Simulation summary

Al4Ca (I4/mmm), interstitial calcium | PBEsol + dilute-defect thermodynamics (remark: not checked against measurements) | E_f,eff (low T, stoichiometric composition): 3.75 eV
two-atom system of uncharged Re and Au in free space, lowest electronic state found, head-on collision, vs. center-of-mass energy | scalar-relativistic LDA (remark: not checked against measurements) | distance of closest approach at 1000 eV: 0.776 Å | distance of closest approach at 3000 eV: 0.587 Å
AuAl2 (Fm-3m), interstitial fluorine, preferred site, F chemical potential from F2(g) | RPBE on rescaled r2SCAN geometries (remark: not checked against measurements) | heat of solution without zero-point correction: -1.54 eV | heat of solution with the ZPE correction calculated in r2SCAN: -1.51 eV
a-InGaZnO4 (low density, 5.53 g/cc), Ga atom (bonded to 4 O; 3.51 Å from the defect) at an O vacancy (charge 0; the missing O was bonded to 1 In, 1 Ga and 2 Zn; nearest metals Ga at 1.6 Å, Zn at 1.8 Å, In at 2.2 Å, Zn at 2.6 Å and Ga at 3.5 Å) | r2SCAN meta-GGA (remark: not checked against measurements; a learned potential made the glass; with the core hole its sign may differ) | Ga 1s BE shift (initial state only) vs. mean Ga BE of the defect-free film: 0.13 eV | initial-state chemical shift of the Ga 1s XPS binding energy from the same atom's defect-free value: -0.07 eV
diamond-cubic Ge (Fd-3m), Al on Ge's site, charge -1, no free-carrier scattering, 1e20 defects/cm³ | PBEsol (partly with r2SCAN force constants) + T-matrix and Boltzmann transport (remark: the same calculation in r2SCAN missed its lab check on dopants that give free carriers; the host's gap nearly or wholly closes in this functional) | drop in κ_lat at T = 300 K: 15 % | Δ(1/κ) at 300 K: 3.6 m K/kW
aqueous conversion of [VO(C2H5NO2)(OH)2(H2O)2]⁺ (distorted octahedral, singlet, ligand bound by 1 carboxyl O, protonated at amine N) to [VO(C2H5NO2)(OH)2]⁺ (tetrahedral, singlet, ligand bound by 1 carboxyl O, protonated at amine N), balanced by liquid water; ligand, in any protonation state: glycinate | ωB97M-V/SMD//B3LYP-D4 with no outer waters (remark: not checked against measurements) | standard Gibbs energy difference (products − reactants) at 25 °C: -7.3 kJ/mol
MoHCp adsorbed on Mo(110) | optB88-vdW//rev-vdW-DF2 (remark: the same calculation in rev-vdW-DF2 missed its lab check) | formation energy E_f with respect to solid molybdenum and gaseous CH4 and H2: 3.98 eV
Ga2O3 in the amorphous state, Ga atom (bonded to 5 O; to 6 O without the defect; 2.59 Å from the defect) at interstitial H (charge -1; as H on metal; nearest metals Ga at 1.6 Å, Ga at 1.7 Å, Ga at 2.5 Å, Ga at 2.6 Å and Ga at 3.2 Å) | r2SCAN meta-GGA (remark: such values missed their lab check; a learned potential made the glass; usually not the lowest form at this charge) | quadrupole interaction constant C_Q of the ⁷¹Ga nucleus: 16.2 MHz | electric field gradient asymmetry parameter: 0.63
SiO2/Si(110), Si dangling bond (backed by three Si, a centre of the Pb family) near the interface, 0.8 Å into the Si from interface 2, total charge 0, reaction: Si• + H2 → Si-H + H | r2SCAN+rVV10 (remark: one path at one site in one model; the released atom ends up bonded, not free; the same calculation in HSE06 missed its lab check) | forward energy barrier: 1.00 eV | reverse energy barrier: 0.30 eV | ΔE = E_final − E_initial: 0.70 eV
amorphous Si3N4 with 4.3 NH2 and 4.3 NH per nm², Hf(NO3)4 adsorbed on a full inhibitor layer of acetylacetone (enol) (bound by Hacac + NH2* → C5H7O2* + NH3; 3.4 per nm²), less one molecule per cell,, 1.16 nm² cell | transition-state theory on r2SCAN+rVV10 (remark: not checked against measurements; one patch of a glass that a learned potential made; the slab has a lower form; with estimated vibrations) | Arrhenius activation energy for molecular desorption (250 °C): 1.65 eV | base-10 logarithm of the Arrhenius A factor for non-dissociative desorption in s⁻¹ at 250 °C: 20.5 | base-10 logarithm of the rate constant for desorption of the intact molecule in s⁻¹ at 150 °C: 0.9 | base-10 logarithm of the rate constant for desorption of the intact molecule in s⁻¹ at 250 °C: 4.7 | base-10 logarithm of the rate constant for desorption of the intact molecule in s⁻¹ at 350 °C: 7.2
reaction Si3H8* → SiH3SiH2SiH2* + H* on Ru/Si-terminated CsCl-type RuSi(110) | optB88-vdW//rev-vdW-DF2 (remark: not checked against measurements; an adsorbate has partly split) | energy of reaction with all species adsorbed separately: 0.16 eV
gas-phase dissociation AsMe2(SMe)⁺ → AsMe(SMe)⁺ + CH3 | ωB97M-V//ωB97X-D3(BJ) (remark: not checked against measurements) | D(0 K): 1.75 eV
gaseous CuF(dmap)⁺, triplet, cation of: (1-dimethylamino-2-propoxo)fluorocopper | PBE0-D3(BJ)//ωB97X-D3(BJ) (remark: the singlet is spin-contaminated, so the true gap is probably about twice this; a ground state's spin is unsure; the ion is at best metastable) | E(singlet) − E(triplet): 0.06 eV
amorphous phosphosilicate with a 1:8 phosphorus-to-silicon atom ratio (represented by Si32P4O74), reaction P=O + H2O → P(OH)-OH of one molecule with one P=O bond, one typical site, bond length 1.45 Å, first shell of attacked P: O at 1.45, 1.55, 1.55, 1.59 Å, first shell of double-bonded O: 1 P | PBE0-D3(BJ) on r2SCAN+rVV10 geometries (remark: the same calculation in r2SCAN+rVV10 missed its lab check on reaction energies; the glass is a bond-switching model) | net reaction energy E_rxn (reference: molecule in vacuum and empty glass matrix, negative values favorable): 0.51 eV
amorphous In-Ga-Zn oxide (In:Ga:Zn = 1:3:2), O atom (bonded to 3 Ga; 2.84 Å from the defect) at an O vacancy holding one H (charge +1; as H on metal; the missing O was bonded to 1 Ga and 3 Zn; nearest metals Ga at 1.7 Å, Zn at 2.1 Å, Zn at 2.1 Å, Zn at 2.3 Å and Ga at 3.0 Å) | LAK on r2SCAN geometries (remark: such values missed their lab check; a learned potential made the glass) | C_Q(¹⁷O): 4.54 MHz
Langmuir–Hinshelwood step SiI* + H* → HI* + Si* on Si-terminated NbSi2(10-12) | optB88-vdW//rev-vdW-DF2 (remark: the same calculation in rev-vdW-DF2 missed its lab check; a pose with a barely broken bond is lower; the saddle is mainly another motion than the bond's breaking) | ETS − EIS, with the reactants adsorbed separately as the initial state: 1.96 eV
amorphous Ga-Zn oxide (Ga:Zn = 2:1), Ga atom (bonded to 4 O at 1.81 to 1.87 Å), defect-free, quenched sample 2 | HSE06 on r2SCAN geometries (remark: such values missed their lab check; a learned potential made the glass) | quadrupole interaction constant C_Q of the ⁷¹Ga nucleus: 16.9 MHz
sublimation 2 Sm(C2H12B2N)3(s) → Sm2B12C12H72N6(g) (C2H12B2N has SMILES [BH3-][N+]([BH3-])(C)C), P21/c chain phase, primitive cell of 4 formula units | r2SCAN+rVV10//rev-vdW-DF2 (remark: the same calculation in rev-vdW-DF2 missed its lab check on differences between like compounds) | vibrationless sublimation energy Δ_subE at 0 K: 205.0 kJ/mol | enthalpy of sublimation at 298 K, estimated as the static sublimation energy minus 2RT: 200.1 kJ/mol
amorphous HfO2 with 6.7 OH per nm², reaction O-H* + Ru(tmm)(CO)3 → O-Ru(CO)3(tmm·H)* (Ru(tmm)(CO)3 = tricarbonyl(trimethylenemethane)ruthenium) at a full inhibitor layer of butylphosphonic acid (bound by BuPO3H2 + OH* → PC4H10O3* + H2O; 3.3 per nm²), less one molecule per cell,, 1.19 nm² cell, gas at 10 Pa | transition-state theory on ωB97M-V//r2SCAN+rVV10 (remark: not checked against measurements; from a constrained structure, not a true saddle; one patch of a glass that a learned potential made; the true top may be higher; with estimated vibrations) | Arrhenius activation energy of the reaction from the adsorbed state at 250 °C: 1.32 eV | log10(k/s⁻¹) from the adsorbed state at 250 °C: -0.8 | log10 of the site-normalised forward rate (s⁻¹) at 250 °C, reverse step neglected: -6.8
MgO, phosphorus substituting for magnesium, N_defect = 1e20 cm^-3, charge state +1, free-carrier scattering omitted | PBEsol (partly with r2SCAN force constants) + T-matrix and Boltzmann transport (remark: the same calculation in r2SCAN missed its lab check on dopants that give free carriers) | mean rate of pure mass-difference scattering of phonons by defects at 2 THz: 0.0078 ns⁻¹ | mean rate of pure mass-difference scattering of phonons by defects at 3 THz: 0.045 ns⁻¹ | mean rate of pure mass-difference scattering of phonons by defects at 4 THz: 0.17 ns⁻¹ | mean rate of pure mass-difference scattering of phonons by defects at 6 THz: 1.6 ns⁻¹ | mean rate of pure mass-difference scattering of phonons by defects at 8 THz: 15 ns⁻¹ | mean rate of pure mass-difference scattering of phonons by defects at 12 THz: 5.3 ns⁻¹
gaseous ScEtCl2, name: dichloro(ethyl)scandium | ωB97X-D3(BJ) | net Hirshfeld charge on the Sc atom: 0.62 e | q_Hirshfeld(Et): -0.07 e | Hirshfeld net atomic charge on each chlorine: -0.28 e
complex of one indium vacancy and 3 hydrogen atoms near the a-Al2O3/a-In3GaZn2O8 interface, 2.3 angstroms inside the In3GaZn2O8 (amorphous) from interface 1 | HSE06 hybrid DFT (remark: one site in one model; a metastable level; the glass itself may hold the carrier; this method missed its lab check) | (+2/+1) charge transition level above the VBM of amorphous In3GaZn2O8: 1.94 eV | (+1/0) charge transition level above the VBM of amorphous In3GaZn2O8: 0.39 eV
ligand-transfer intermediate in the gas-phase reaction TaBr5 + AlI3 → TaBr4I + AlBrI2, singlet, both breaking and forming bonds present | r2SCAN-D4//ωB97X-D3(BJ) (remark: not checked against measurements) | ΔH_298 with respect to the isolated reactants: -69.2 kJ/mol
bare Ru(0001), reaction RuO4 → RuO3* + O* at a full inhibitor layer of methanesulfonic acid (bound by MeSO3H → CH3SO3* + ½ H2; 5.7 per nm²), 1.57 nm² cell | r2SCAN+rVV10 (remark: includes a rearrangement of the surface; the inhibitors move aside, over an unknown barrier) | min of the two reacting Ru-O distances at the TS: 1.99 Å | longer of the two reacting Ru-O distances at the TS: 2.53 Å
non-crystalline In–Ga–Zn oxide with [In]:[Ga]:[Zn] = 1:1:4, O atom (neighbours Zn at 1.87 Å (which has 3 O), Zn at 2.02 Å (5 O), Zn at 2.06 Å (4 O), Zn at 2.14 Å (5 O)), undefected host, quenched structure no. 1, broadening width 1 eV, energies corrected to reproduce the experimental peak in ZnO | r2SCAN with half a core hole (remark: such values missed their lab check; a learned potential made the glass) | photon energy at which the O K-edge absorption cross section first reaches 0.25 Mb: 531.52 eV | centroid energy of the O K-edge absorption spectrum between 528 and 548 eV: 538.74 eV | 1st peak energy in O K-XANES (of 4 peaks): 533.8 eV | energy of the 2nd of 4 peaks in the O K-edge XANES: 536.0 eV | O K-edge photoabsorption peak location (no. 3 of 4): 539.1 eV | energy of the 4th of 4 peaks in the oxygen K-edge X-ray absorption spectrum: 544.8 eV
rutile TiO2, (111) film strained 25% of the way to the lattice of SnO2, space group C2, the ideal rutile cell's axes a ≤ b | r2SCAN+rVV10 (remark: this method missed its lab check; its symmetry isn't settled; r2SCAN+rVV10 missed a lab check of how strain shifts anatase's soft mode; undoped rutile TiO2 comes out much too soft) | soft phonon frequency for polarization along a: 71 cm^-1 | ω_soft (E ∥ b): 71 cm^-1 | frequency of the c-polarised soft phonon: 71 cm^-1 | proportion of the ionic dielectric response along a arising from the soft phonon: 0.27 | proportion of the ionic dielectric response along b arising from the soft phonon: 0.27 | proportion of the ionic dielectric response along c arising from the soft phonon: 0.32
hydroxylated α-Al2O3(0001), with 15.3 bridging OH per nm², C atom (in C9H24HfN3; bonded to 3 H and N; one of 3 alike) of the adsorbed product of the step O-H* + Hf(NEtMe)4 → O-Hf(NEtMe)3* + HNEtMe, coverage 0.73 per nm² | r2SCAN on r2SCAN+rVV10 geometries (remark: the product may have lower forms) | net Bader charge of the carbon atom in the ground state: 0.40 e | Bader charge on C in the core-hole state, including the charge of the hole: -0.74 e | ΔN_Bader of the adsorbate (core-hole state minus ground state, overestimates charge transfer): 0.11 | max–min spread in initial-state C 1s chemical shifts among like atoms: 0.12 eV
dissociative electron attachment to gas-phase GaClBr2 yielding GaBr2⁻ + Cl | ωB97M-V//ωB97X-D3(BJ) (remark: not checked against measurements) | thermodynamic threshold (T = 0 K): 0.87 eV
reaction Rh(EtCp)(CO)2* + O* → Rh(EtCp)(CO)* + CO2* on Rh(111) | rev-vdW-DF2 | stretched Rh-C bond length in the TS geometry (bond breaking): 2.12 Å | C-O bond length in the transition state (forming bond): 1.80 Å | TS imaginary mode frequency with a frozen slab (absolute value): 354 cm^-1 | net Bader charge on the adsorbate in the activated complex: -0.64 e | ZPVE correction to the forward barrier height: -0.03 eV
GaN(0001), with OH on three in four of the top Ga atoms and H2O on the rest, reaction O-H* + Hf(NMe2)4 → O-Hf(NMe2)3* + HNMe2 (first ligand exchange), cell cross-section 1.05 nm² parallel to the surface | rev-vdW-DF2//r2SCAN+rVV10 (remark: not checked against measurements; other bonds change too; the polar slab has an unscreened field) | reaction energy after desorption of the gaseous product, relative to the separated reactants: -2.59 eV | E(adsorbed products) − E(separated reactants), before desorption: -1.96 eV
4H-SiC, interstitial tantalum, 4H structure, net charge -1 | r2SCAN meta-GGA (remark: such values missed their lab check) | initial-state C 1s core-level binding-energy shift relative to the perfect crystal, averaged over 3 atoms 2.2 Å from the defect center: -0.36 eV | initial-state C 1s core-level binding-energy shift relative to the perfect crystal, averaged over 3 atoms 2.4 Å from the defect center: 0.17 eV | initial-state C 1s core-level binding-energy shift relative to the perfect crystal, averaged over 3 atoms 3.7 Å from the defect center: -0.44 eV | C 1s binding energy shift relative to defect-free bulk in the initial-state approximation (single atom 4.8 Å from the defect centre): -0.42 eV
V replacing S in isolated single-layer 2H-WS2 | HSE06 hybrid DFT (remark: a hybrid suits the metal reservoir poorly; a lower bound, as the guest's own compounds aren't counted; not checked against measurements) | neutral defect formation energy (W-rich, V from bcc V): 2.09 eV | neutral defect formation energy (S-rich, V from bcc V): 3.46 eV